Simulation summary

We ran GAM on TiRu2Ge (space group P4/mmm) and found that its ΔH$_f$ is -0.8 eV per atom.
When TiMoSi2 (space group C2/m) is calculated with GGA-PBEsol, the ΔH$_f$ is -0.4 eV per atom.
When Ta2V5 (space group I4/mmm) is calculated with rMS-RPBEl, the ΔH$_f$ is 0.0 eV per atom.
We ran r2SCAN+rVV10 on ZnCd3As4P4 (space group P1) and found that its ΔH$_f$ is -0.1 eV per atom.
We ran AM05 on CuSbTe (space group Pmn21) and found that its ΔH$_f$ is 0.0 eV per atom.
We ran TM on tetragonal PtIrScMg (space group No. 99) and found that its ΔH$_f$ is -0.8 eV per atom.
We ran r2SCAN+SOC on hexagonal TiTa$_4$N$_5$ (space group No. 187) and found that its ΔH$_f$ is -1.4 eV per atom.
We ran SOGGA on monoclinic ZnNiNa$_2$O$_4$ (space group No. 10) and found that its ΔH$_f$ is -1.2 eV per atom.
We ran SOGGA11 on orthorhombic Co$_6$Ti$_2$ZrGe$_3$ (space group No. 71) and found that its ΔH$_f$ is -0.5 eV per atom.
We ran r²SCAN on tetragonal CdPb$_6$Te$_7$ (space group No. 139) and found that its ΔH$_f$ is -0.5 eV per atom.
We ran r2SCAN+SOC on Y2ScIn3Se6 (space group C2/m) and found that its ΔH$_f$ is -1.5 eV per atom.
We ran r²SCAN on BaSr2CaTe4 (space group Cmmm) and found that its ΔH$_f$ is -2.0 eV per atom.
When orthorhombic NiMo$_3$Nb$_4$ (space group No. 47) is calculated with DFT-LDA (remark: doubtful: it includes the strain energy of another functional's geometry), the ΔH$_f$ is -0.1 eV per atom.
We ran GGA-PBEsol on ScRuNiIn (space group F-43m) and found that its ΔH$_f$ is -0.4 eV per atom.
When tetragonal PdRh$_2$Nb (space group No. 123) is calculated with WC, the ΔH$_f$ is -0.5 eV per atom.
We ran WC on triclinic TaAg$_2$AsO$_6$ (space group No. 2) (remark: doubtful: it includes the strain energy of another functional's geometry) and found that its ΔH$_f$ is -1.4 eV per atom.
We ran GGA-PBEsol on rhombohedral CaB$_2$SiO$_6$ (space group No. 148) and found that its ΔH$_f$ is -2.8 eV per atom.
We ran r2SCAN+SOC on orthorhombic AlGa$_4$N$_4$Sb (space group No. 44) (remark: doubtful: it includes the strain energy of another functional's geometry) and found that its ΔH$_f$ is -0.4 eV per atom.
We ran RPA@r2SCAN on GaV$_2$N MAX phase and found that its ΔH$_f$ is -0.8 eV per atom.
We ran r²SCAN on rhombohedral ordered Mg$_{0.5}$Cd$_{1.5}$PbO$_4$ (space group No. 166) and found that its ΔH$_f$ is -1.3 eV per atom.
We ran HSE on monoclinic Nb$_2$SnSrO$_8$ (space group No. 12) and found that its ΔH$_f$ is -2.5 eV per atom.
We ran RPA@r2SCAN on cubic AlCuY$_2$ (space group No. 225) and found that its ΔH$_f$ is -0.3 eV per atom.
When cubic NiRuSc$_2$ (space group No. 225) is calculated with vdW-DF-C09, the ΔH$_f$ is -0.6 eV per atom.
We ran MACE-MPA-0 (machine-learned potential) on La6Ti3O2 (space group I4/mmm) and found that its ΔH$_f$ is -0.6 eV per atom.
When monoclinic InHg$_2$AgTeSe$_3$ (space group No. 8) is calculated with MS0, the ΔH$_f$ is -0.3 eV per atom.
We ran vdW-DF2 on orthorhombic ZnAu$_2$SiS$_4$ (space group No. 31) and found that its ΔH$_f$ is -0.5 eV per atom.
When tetragonal RhTaTi$_2$ (space group No. 123) is calculated with MS1, the ΔH$_f$ is -0.5 eV per atom.
We ran r²SCAN on orthorhombic RhW (space group No. 51) and found that its ΔH$_f$ is -0.1 eV per atom.
When hexagonal Lu$_4$C$_2$SbAs (space group No. 187) is calculated with r²SCAN, the ΔH$_f$ is -0.9 eV per atom.
When orthorhombic Ag$_4$Pt$_3$Pd$_2$ (space group No. 42) is calculated with MACE-MPA-0 (machine-learned potential), the ΔH$_f$ is 0.0 eV per atom.
When tetragonal SnZnTi$_2$ (space group No. 123) is calculated with RPA@r2SCAN, the ΔH$_f$ is -0.3 eV per atom.
When orthorhombic ordered PbSe$_{0.25}$Te$_{0.75}$ (space group No. 65) is calculated with DFT-LDA, the ΔH$_f$ is -0.4 eV per atom.